DFT results

Q: What does SevenNet-l3i5 (machine-learned potential) give for triclinic Cs1 In1 K1 O4 Sc1 in No. 2?
A: The cell volume per atom is 16 Å³ per atom.

Q: What does DFT (r2SCAN) give for Li_{Ge} in tetragonal Ge1 O8 Zr3 in No. 121 (1 out of 4)?
A: The lattice parameter a is 5.056 Å, the unit cell dimension c is 10.38 Å, the mean dopant–neighbour distance over the 4 closest atoms is 1.921 Å and the volume change per atom is 0.522 %.

Q: What does DFT-PBEsol give for Ta_{W} in monoclinic Ca1 O4 W1 in No. 15 (1 out of 4) (remark: doubtful: it relaxed to a cell whose proportions differ from the given one's by over 8%)?
A: The total magnetic moment per cell is 1 μ_B and the largest local spin magnetic moment μ_spin is 0.128 μ_B.

Task: estimate the PET-OMat-S (machine-learned potential) result for hexagonal Ge6 Ni6 V1 in No. 191.
Answer: minimum optical phonon frequency ω_min at the Γ point (imaginary modes negative) -63.27 1/cm

Task: estimate the HISS result for a thin (001)-oriented layer of As1 Fe1 (~9 Å thick, outermost As replaced by Sb) (remark: doubtful).
Answer: workfunction 5.0 eV

Task: estimate the hybrid DFT (HSE06) result for a (100)-oriented surface of monoclinic Al3 Ga8 in No. 12 (8.5 Å thin film) (remark: doubtful: the cells may differ in a second way, such as a distortion that only some of them made, so their differences needn't come from the stated change).
Answer: DOS within ~0.2 eV of E_F 0.278 states/eV per atom

Task: estimate the DFT (r2SCAN) result for neutral V_{Au} (next to 4 Al, 6 Au, 3 Mg and 1 Sc) in rhombohedral Al2 Au4 Mg1 Sc1 in No. 166 (calculated in a cell of 32 atoms).
Answer: DOS within ~0.4 eV of E_F 0.388 states/eV per atom

Q: What does hybrid DFT (HSE06) give for cubic Ca3 Pt1 Sr1 in No. 221?
A: The enthalpy of formation is -0.5 eV/atom.

Task: estimate the DFT (r2SCAN) result for a neutral Bi-on-S antisite in a sheet of Bi2S2Se (35-atom cell).
Answer: total magnetic moment per cell 1 μ_B and largest local spin magnetic moment μ_spin 0.301 μ_B

Q: What does hybrid DFT (HSE06) give for a (100)-oriented surface of tetragonal S4 Se1 Zn5 in No. 119 (5.7 Å thin film)?
A: The theoretical smallest direct gap is 3.362 eV.

Task: estimate the hybrid DFT (HSE06) result for a (11-20)-oriented surface of rhombohedral Rb1 Sc1 Te2 in No. 166 (4.3 Å thin film).
Answer: surface energy 0.2 J/m²

Q: What does rev-vdW-DF2 give for a (11-20)-oriented surface of hexagonal C4 Mo1 W3 in No. 187 (7.2 Å thin film) (remark: doubtful: it includes the strain energy of another functional's geometry)?
A: The surface energy is 4.1 J/m².

Task: estimate the TASK result for a (11-20)-oriented surface of hexagonal Pd3 Pt1 in No. 187 (6.8 Å thin film).
Answer: workfunction 4.3 eV

Q: What does MS-B86bl give for a (110)-oriented surface of monoclinic Nb1 O4 Sc1 in No. 12 (7.4 Å thin film) (remark: doubtful: it includes the strain energy of another functional's geometry)?
A: The surface energy is 0.5 J/m².

Q: What does DFT (r2SCAN) give for Bi_{Sn} in monoclinic Al2 N4 Sn1 Zn1 in No. 6 (1 out of 4)?
A: The lattice parameter a is 5.347 Å, the unit-cell parameter b is 3.247 Å, the unit cell dimension c is 5.581 Å, the mean dopant–neighbour distance over the 4 closest atoms is 2.206 Å and the volume change per atom is 1.621 %.

Task: estimate the DFT-PBEsol result for a (110)-oriented surface of tetragonal Fe1 Nb2 Pd1 in No. 123 (6.0 Å thin film).
Answer: workfunction 4.3 eV

Q: What does DFT (r2SCAN) give for Pt_{Pd} in trigonal In3 Pd2 in No. 164 (1 out of 12)?
A: The substitution energy E_sub is -0.1 eV.

Task: estimate the WC result for Ag_{Cu} in tetragonal Ca2 Cu1 La1 in No. 99 (1 out of 8).
Answer: DOS within ~0.4 eV of E_F 1.145 states/eV per atom

Q: What does MS-B86bl give for a (010)-oriented surface of orthorhombic Ag1 Sn5 in No. 65 (14.7 Å thin film) (remark: doubtful)?
A: The DOS within ~0.2 eV of E_F is 0.460 states/eV per atom.

Task: estimate the DFT (LDA) result for neutral V_{Te} (site 5 of 8) in monoclinic Cd5 Hg2 Mg1 Te8 in No. 6 (calculated in a cell of 32 atoms).
Answer: DOS within ~0.4 eV of E_F 0.254 states/eV per atom

Q: What does PET-OMat-S (machine-learned potential) give for Au4ZnGe in Fddd (remark: doubtful: it relaxed to a cell whose proportions differ from the given one's by over 8%)?
A: The Voigt–Reuss–Hill shear modulus is 17.94 GPa, the E_Hill is 50.02 GPa, the ν_VRH is 0.394, the polycrystalline P-wave velocity is 2.758 km s⁻¹, the aggregate shear-wave velocity V_S is 1.152 km s⁻¹ and the Debye temperature from elastic constants is 145.5 K.

Q: What does hybrid DFT (HSE06) give for a neutral Ag-on-Sn antisite (5-fold site) in Ba2Ag4Sn3Bi in P-4m2 (30-atom cell, from the pure elements) (remark: doubtful: it includes the strain energy of another functional's geometry)?
A: The E_form is 0.7 eV.

Q: What does MS0 give for Ge_{Al} (next to 8 Al and 4 W) in tetragonal Ag1 Al8 Ti2 W1 in No. 99 (1 out of 16) (remark: doubtful: a missing or small moment may come from starting with too little spin, or none)?
A: The total magnetic moment per cell is 0.002 μ_B and the largest local spin magnetic moment μ_spin is 0.001 μ_B.

Q: What does OFR2 give for neutral Ir_{Y} in cubic Ca1 Ir4 Y1 in No. 216 (calculated in a cell of 24 atoms)?
A: The DOS within ~0.4 eV of E_F is 0.855 states/eV per atom.